DFT results

C6H16Cl4N2Pb (space group P2_1/c, no. 14)
functional: r2SCAN+rVV10
C46: -1.6 GPa

Sr2Ni4GeSb3 (space group P-4m2, no. 115)
functional: r2SCAN
absorption cross section per unit volume of a small sphere in water from 400 to 700 nm: 25 μm²/μm³
absorption cross section per unit volume of a small sphere in water from 700 to 1350 nm: 8.3 μm²/μm³

FePd4Cu4 (space group I4/mmm, no. 139)
functional: r2SCAN
interband part of Im ε(ω) at a photon energy of 0.5 eV: 49
interband part of Im ε(ω) at a photon energy of 0.75 eV: 33
interband part of Im ε(ω) at a photon energy of 1 eV: 33
interband part of Im ε(ω) at a photon energy of 1.25 eV: 34
interband part of Im ε(ω) at a photon energy of 1.5 eV: 32
interband part of Im ε(ω) at a photon energy of 2 eV: 22

Ga4O3(BO3)2 (space group C2/m, no. 12)
functional: r2SCAN
energy above hull (E_hull): 76 meV atom⁻¹
cohesive energy of the solid: 5.47 eV atom⁻¹
theoretical density: 4.15 g/cm³

NaClF4 (space group I-4m2)
functional: HSE06
calculated band-gap energy: 5.59 eV

Mg4Pt2InGe (space group P-6m2)
functional: r2SCAN
Ge NQCC (absolute value): 50.6 MHz
highest NQR transition frequency for Ge: 8.44 MHz

Na2EuGe6O14 (space group C2, no. 5)
functional: HSE06
calculated Eg (direct): 0.57 eV

CsCO2N6 (space group P2_1/c, no. 14)
functional: r2SCAN
shear modulus G: 4.4 GPa
Young's modulus: 11.9 GPa
Poisson ratio: 0.35
theoretical density: 2.75 g/cm³
bulk modulus: 12.2 GPa
universal anisotropy index A^U: 4.3

Sr4N2Te (space group Cmcm, no. 63)
functional: r2SCAN+rVV10
nitrogen 2p occupation number per atom: 4.8
band center ε_2p − E_VBM of occupied N states: -0.61 eV
tellurium 5s occupation number per atom: 1.8
band center ε_5s − E_VBM of occupied Te states: -10.97 eV
tellurium 5p occupation number per atom: 5.3
band center ε_5p − E_VBM of occupied Te states: -2.69 eV

Co7Ge4 (space group P-6m2, no. 187)
functional: r2SCAN
maximum integrated spin magnetization within an atomic sphere: 1.87 Bohr magnetons
ΔE (lowest non-altermagnetic order minus lowest altermagnetic order): -66 meV per magnetic atom

Rh4SiSb3 (space group Pm, no. 6)
functional: r2SCAN
antimony 5p occupation number per atom: 3.1
band center ε_5p − EF of occupied Sb states: -4.41 eV

MnRh14Cu (space group P4/mmm, no. 123)
functional: r2SCAN
Bader partial charge averaged over Mn sites: 0.89 e
Bader partial charge averaged over Rh sites: -0.08 e
Bader partial charge averaged over Cu sites: 0.25 e

Sc5Ir4Cu (space group P4/mmm, no. 123)
functional: r2SCAN
width of the hyperbolic frequency range: 0.00 eV
mean imaginary part of the interband dielectric function from 800 to 2500 nm: 49

Zr5Pd4Zn (space group P4/mmm)
functional: r2SCAN
Zr–Pd nearest-neighbor distance: 2.86 Å
Zr–Zn nearest-neighbor distance: 2.89 Å

Ba2CaRh (space group Immm, no. 71)
functional: r2SCAN+rVV10
volume per atom: 41.7 Å³ per atom

HfZr2NbN (space group P4/mmm)
functional: r2SCAN
width of the hyperbolic frequency range: 0.00 eV
mean imaginary part of the interband dielectric function from 800 to 2500 nm: 36